| formula | symmetry | system | method | remark | result |
|---|---|---|---|---|---|
| 2H β-gallium selenide | - | Cr at the Ga position, 1 in 16 | r2SCAN+D3(BJ) | doubtful: the moment doesn't fit the electron count, so bands are partly filled on this k-mesh | net spin magnetic moment per cell 3.204 μB; largest atomic spin magnetic moment 3.400 μB |
| Zr<sub>2</sub>Ti<sub>3</sub>Al<sub>3</sub> | F222 | - | DFT (r2SCAN) | - | calculated band gap E<sub>g</sub> 0.00 eV |
| PtSTe (010) surface | P2<sub>1</sub>/m | 13.6 Å film | hybrid DFT (HSE06) | - | electron work function 5.09 eV |
| La<sub>2</sub>CoAg | P2<sub>1</sub>/m | - | hybrid DFT (HSE06) | - | DOS near E<sub>F</sub> (about ±0.2 eV) 0.548 states/eV per atom |